{"formula": "a free-standing (100) film of 8 cation layers cut from anatase (I41/amd) TiO2", "case": "2×1 cell, with 4 × (O replaced by 2 F) on each face per 72 Å² cell", "xc": "one-shot HSE06 on r2SCAN+rVV10 orbitals and geometries", "remark": "not checked against measurements; these methods wrongly put other TiO2 phases below rutile", "energy relative to the bulk rutile (P42/mnm) phase and free HF and H2O at 0 K [meV per cation]": -248.9, "energy of the crystal that it was cut from relative to the bulk rutile (P42/mnm) phase [meV per cation]": -90.5}